compound	system	theory	remark	result
4H-SiC(0001), with one H on each top Si atom	reaction Mo(CO)6 → Mo(CO)5* + CO, 0.98 nm² cell	rev-vdW-DF2//r2SCAN+rVV10	not checked against measurements; on the hexagonally stacked one of this polytype's two terraces	energy of the adsorbed products relative to the separated reactants 0.82 eV; ΔE, separated reactants → separated products 0.97 eV; desorption energy E_des of the gas-phase product 0.15 eV
clean Si(001)-2×1 terminated by a monolayer of Ge	reaction Ga (second layer) + Ge (top layer) → Ga (top layer) + Ge (second layer) (direct exchange between the top two layers; the two bonded atoms swap places directly, with no adatom or vacancy to help), 2.36 nm² slab cell	HSE06-D3(BJ)//r2SCAN+rVV10	not checked against measurements	reaction energy for forming the product at the most favourable site found -0.50 eV
amorphous Si2N2O with 1.7 NH2, 3.4 OH and 3.4 NH per nm²	etch step (*NH)2(*O)Si(OH) + H2O(g) → (*NH)(*O)Si(OH)2 + *NH2 (H2O breaking the Si-N back bond), at the Si that starts bonded to O at 1.62, O at 1.66, N at 1.70 and N at 1.73 Å, whose 1.73 Å bond breaks, 1.18 nm² cell	rev-vdW-DF2//r2SCAN+rVV10	not checked against measurements; its edge-sharing tetrahedra may be unusually reactive; one patch of a glass that a learned potential made; one site of one small amorphous model; the surface is metastable, as it has a lower form	reaction energy from separated reactants to product -0.76 eV
decomposition AlH2(CH3)* → AlH(CH3)* + H* over Al-terminated γ-TiAl(110)	-	r2SCAN+rVV10//rev-vdW-DF2	this method puts whole depositions too far uphill; the slab's lower magnetic state isn't used	energy change of the surface reaction, each species adsorbed on its own -0.47 eV
formation of Al(N(CH3)3)* and H* from AlH(N(CH3)3)* on the (0001) face of cobalt	-	r2SCAN+rVV10//rev-vdW-DF2	this method puts whole depositions too far uphill	energy change of the surface reaction, each species adsorbed on its own -0.20 eV
bare (100) face of TiN	reaction MoF6 → MoF5* + F* at a full inhibitor layer of aniline (bound by aniline → C6H6N* + ½ H2; 4.5 per nm²), less one molecule per cell,, lateral cell area: 1.78 nm²	rev-vdW-DF2//r2SCAN+rVV10	not checked against measurements	energy of the adsorbed products relative to the separated reactants -4.85 eV
amorphous phase of Y2Si2O7	reaction Y-O + HF → Y-F + H-O of one molecule with one Y-O bond, at one 2.26 Å bond picked for a low transition state and for a low product, with the attacked Y bonded to 8 O, and the leaving O to 1 Si and 2 Y at angles of 98° and 141° to the bond	r2SCAN on r2SCAN+rVV10 geometries	the same calculation in r2SCAN+rVV10 missed its lab check on reaction energies; a learned potential made the glass; other bonds change too; the search is unsure in glasses with a metal; the molecule falls apart with no barrier; the attacked bond doesn't fully break	Δ_rE relative to the infinitely separated molecule and glass, negative if exoergic -2.14 eV
amorphous phase of Zr2Al2O7	reaction Al-O + HF → Al-F + H-O of one molecule with one Al-O bond, lowest identified by screening such bonds	rev-vdW-DF2 on r2SCAN+rVV10 geometries	the same calculation in r2SCAN+rVV10 missed its lab check on reaction energies; a learned potential made the glass; the search is unsure in glasses with a metal; the attacked bond doesn't fully break	Δ_rE relative to the infinitely separated molecule and glass, negative if exoergic -1.05 eV
dissociation step *CH3C(C)CHC(C)C → *CH3C(C)CHCC + *C on the (0001) facet of Ru	-	RPBE//rev-vdW-DF2	not checked against measurements	energy change of the surface reaction, each species adsorbed on its own -0.24 eV
a-SiO2 slab with 4.1 surface OH per nm²	reaction O-[C5H15N2Si]* + Hf(NMe2)4 → O-Hf(NMe2)3* + [C5H15N2Si]NMe2 (Hf(NMe2)4 = tetrakis(dimethylamido)hafnium) at a full inhibitor layer of tris(dimethylamino)(methyl)silane (bound by SiMe(NMe2)3 + H* → SiC5H15N2* + C2H7N; 1.4 per nm²), lateral cell area: 1.45 nm²	rev-vdW-DF2//r2SCAN+rVV10	not checked against measurements; one patch of a glass that a learned potential made; the separated products may be too high; the slab has a lower form	ΔE, separated reactants → separated products -0.15 eV
elementary step RhCl(PF3)* + * → Rh(PF3)* + Cl* on Rh(211)	-	rev-vdW-DF2	this method puts whole depositions too far uphill	energy change of the surface reaction, each species adsorbed on its own -0.19 eV
the reaction Al(N(CH3)2)(CH3)* → Al(N(CH3)2)* + CH3* on W(110)	-	optB88-vdW//rev-vdW-DF2	this method puts whole depositions too far uphill	energy change of the surface reaction, each species adsorbed on its own -0.02 eV
reaction Ta(N(CH3)2)2(NH3)* → Ta(N(CH3)2)(NH3)* + N(CH3)2* on N-terminated ε-TaN(10-11)	-	RPBE//rev-vdW-DF2	this method puts whole depositions too far uphill	energy change of the surface reaction, each species adsorbed on its own -0.60 eV
a-TiO2 slab with 4.1 surface OH per nm²	reaction [C4H12NSi]* + Ru(tmm)(CO)3 → [C4H12NSi]Ru(tmm)(CO)2* + CO (Ru(tmm)(CO)3 = tricarbonyl(trimethylenemethane)ruthenium) at a full inhibitor layer of bis(dimethylamino)dimethylsilane (bound by SiMe2(NMe2)2 + H* → SiC4H12N* + C2H7N; 2.0 per nm²), less one molecule per cell,, lateral cell area: 1.46 nm²	rev-vdW-DF2//r2SCAN+rVV10	not checked against measurements; one patch of a glass that a learned potential made	energy of the adsorbed products relative to the separated reactants 1.03 eV; ΔE, separated reactants → separated products 1.24 eV
a-SiN:H with 20 at.% H (Si44N62H26 model)	reaction Si-N + H2 → Si-H + H-N of one molecule with one Si-N bond, for cleavage of one 1.88 Å bond selected for a low transition-state energy, where the attacked Si has 4 N neighbors and the departing N has 3 Si neighbors, with angles of 119° and 129° to the bond at that N	r2SCAN+rVV10	this method missed its lab check on reaction energies; the glass is a bond-switching model; counted from a lower form of the glass	Δ_rE relative to the infinitely separated molecule and glass, negative if exoergic -0.64 eV
otherwise clean Si(001)-2×1	reaction SiH2CH3* → SiH(CH3)* + H* (decomposition of an adsorbed fragment; the group's H moves to a surface Si atom that is bonded to its site, and its Si atom bonds to a surface Si atom that is bonded to its site) at neighbouring atoms of two dimers in one row (Si-SiH2CH3 and Si-H), 2.36 nm² cell	RPBE//r2SCAN+rVV10	not checked against measurements; a bare dimer is flat rather than buckled in some state; a structure isn't fully relaxed; its electronic state is in doubt	reaction energy for forming the product at the most favourable site found -0.51 eV
clean Si(001)-2×1	reaction NH3(g) → NH2* + H* (dissociative adsorption; NH2 goes to the Si atom and H to the Ge atom) at neighbouring atoms of two dimers in one row (bare Si and bare Ge), 2.36 nm² cell	rev-vdW-DF2//r2SCAN+rVV10	not checked against measurements; a state with two lone dangling bonds may have a lower, spin-polarized form	reaction energy relative to the separated reactants -1.26 eV
a-HfO2 slab with 6.7 surface OH per nm²	reaction O-H* + PCl3 → O-PCl2* + HCl, lateral cell area: 1.19 nm²	HSE06-D3(BJ)//r2SCAN+rVV10	not checked against measurements; one patch of a glass that a learned potential made; other bonds change too	ΔE, separated reactants → separated products -0.44 eV
the reaction RhF* → Rh* + F* on Al/Rh-terminated RhAl(110)	-	RPBE//rev-vdW-DF2	this method puts whole depositions too far uphill	energy change of the surface reaction, each species adsorbed on its own -0.52 eV
the reaction Co(PF3)4* → Co(PF3)3* + PF3* on Si-terminated CoSi2(111)	-	RPBE//rev-vdW-DF2	this method puts whole depositions too far uphill; the surface itself rearranges	energy change of the surface reaction, each species adsorbed on its own -1.42 eV
hydroxylated alpha-Al2O3 (0001) surface with 15.3 bridging OH groups per square nanometre	reaction O-SiMe3* + AlMe3 → O-AlMe2* + SiMe4 (inhibitor's displacement; following O-H* + SiMe3(NMe2) → O-SiMe3* + HNMe2; the grafted Si is bonded to one O of the surface), 1.37 nm² slab cell	rev-vdW-DF2//r2SCAN+rVV10	not checked against measurements; other bonds change too	energy of reaction between isolated reactants and isolated products -1.04 eV; reaction energy excluding product desorption (separated reactants to adsorbed products) -1.48 eV; desorption energy E_des (gaseous product) 0.44 eV
Mo native oxide, modeled as a-MoO3 with 4.1 OH/nm²	reaction C3H9OSi* + H2O → C3H10OSi + OH* at a full inhibitor layer of (dimethylamino)trimethylsilane (bound by SiMe3(NMe2) + H* → SiC3H9* + C2H7N; 2.7 per nm²), lateral cell area: 1.46 nm²	rev-vdW-DF2//r2SCAN+rVV10	r2SCAN+rVV10 missed its lab check on layers' densities and losses; one patch of a glass that a learned potential made	energy of the adsorbed products relative to the separated reactants 0.00 eV; ΔE, separated reactants → separated products 0.66 eV; desorption energy E_des of the gas-phase product 0.66 eV
SiO* + * → O* + Si* on Si-terminated tetragonal MoSi2(112), with * a surface site	-	rev-vdW-DF2	not checked against measurements; the surface itself rearranges	energy change of the surface reaction, each species adsorbed on its own 0.06 eV
disordered RuO2 layer on Ru(0001), with 3.8 OH per nm² (a model of ruthenium's native oxide)	reaction HfCl4 → HfCl3* + Cl*, 1.57 nm² cell	optB88-vdW//r2SCAN+rVV10	not checked against measurements; a structure isn't fully relaxed; its electronic state is in doubt; one patch of a glass that a learned potential made	energy of the adsorbed products relative to the separated reactants -2.27 eV
reaction Ir(cod)(Cp)* → Ir(cyclo[CCH2CH2CHCHCH2CH2CH])(Cp)* + H* on Ir(211)	cod: 1,5-cyclooctadiene	r2SCAN+rVV10//rev-vdW-DF2	this method puts whole depositions too far uphill	energy change of the surface reaction, each species adsorbed on its own -3.57 eV
reaction Mo((CH3)3CN)2(CH3NCH2)(N(CH3)2)* → Mo((CH3)3CN)2(N(CH3)2)* + CH3NCH2* on Mo(110)	-	optB88-vdW//rev-vdW-DF2	this method puts whole depositions too far uphill	energy change of the surface reaction, each species adsorbed on its own -0.80 eV
CH3C(ads) → CH2C(ads) + H(ads) on TiSi(210) (Si termination, b < c < a setting)	-	r2SCAN+rVV10//rev-vdW-DF2	not checked against measurements	energy change of the surface reaction, each species adsorbed on its own 0.39 eV
Ti(0001) with a terrace F coverage of 0.8 nm⁻²	etch step *TiF + *F → TiF2(g) (the Ti is an adatom, and takes F from the terrace), lateral cell area of 1.19 nm²	rev-vdW-DF2//r2SCAN+rVV10	not checked against measurements; its electronic state is in doubt; r2SCAN+rVV10's magnetism here may be an artefact; the open-shell product is less sure	reaction energy including product desorption 4.48 eV; desorption energy of the product molecule 3.94 eV; negative of the adsorption energy of the gaseous product in its most stable adsorbed form found 4.31 eV
*MoOBr2 → *MoOBr + *Br on Mo3Si(110) (Si-terminated)	-	RPBE//rev-vdW-DF2	this method puts whole depositions too far uphill	energy change of the surface reaction, each species adsorbed on its own -0.19 eV
bare Cu(111)	reaction Si(nPr)(OMe)3 → Si(nPr)(OMe)2* + OMe* (Si(nPr)(OMe)3 = trimethoxy(propyl)silane), 1.48 nm² cell	r2SCAN+rVV10	not checked against measurements	reaction energy with the products still adsorbed and the surface annealed, referenced to the separated reactants -0.55 eV
*TaI3 → *TaI2 + *I on TaSi2(10-12) (Si-terminated)	-	optB88-vdW//rev-vdW-DF2	this method puts whole depositions too far uphill; the surface itself rearranges	energy change of the surface reaction, each species adsorbed on its own -0.15 eV
a-Si3N4 with 4.3 NH2/nm² and 4.3 NH/nm²	reaction [C2H3O2]* + WF6 → F* + [C2H3O2]WF5 at a full inhibitor layer of acetic acid (bound by AcOH + NH2* → C2H3O2* + NH3; 4.3 per nm²), lateral cell area: 1.16 nm²	HSE06-D3(BJ)//r2SCAN+rVV10	not checked against measurements; its edge-sharing tetrahedra may be unusually reactive; one patch of a glass that a learned potential made; the slab has a lower form	ΔE, separated reactants → separated products 0.14 eV